Calculated properties

crystal	system	theory	remark	shortest bond length O-Zn [Å]	longest bond length O-Zn [Å]	bond length O-Hf (to the adsorbate) [Å]
ZnO(10-10) (wurtzite, clean surface)	surface O atom (bonded to 3 Zn, and to Hf of the adsorbate; 0.1 Å below the adsorbate-free surface's top heavy atom) beside the adsorbed product of the step Hf(NMe2)4 → Hf(NMe2)3* + NMe2*, surface coverage 0.75 nm⁻²	r2SCAN+rVV10	the product may have lower forms	1.97	2.06	2.11